Computed values

Formula	Space group	Method	Compression modulus [GPa]
Sn₄AuNi₂	R3̄m	r2SCAN meta-GGA	101
Rh₂MnO₄	Fd3̄m	r2SCAN+U	189
Y7Al2Te2	Imm2	r2SCAN meta-GGA	58
ZrY₂N₃	I4/mmm	r2SCAN meta-GGA	194
TaScCa₂O₆	P2₁/c	GGA-PBEsol	165
Os₃Re	P6₃/mmc	r2SCAN meta-GGA	424
K2MnO4	Pnma	r2SCAN meta-GGA	31
marcasite ruthenium diphosphide	-	r2SCAN meta-GGA	200
BaMg2(PO4)2	P-3	r2SCAN meta-GGA	74
Sn₂Sb₂Te₄S	P3̄m1	r2SCAN+rVV10	32
Ti₅GeN₄	P6₃/mmc	r2SCAN meta-GGA	237
GaMg₂	P6̄2c	r2SCAN meta-GGA	52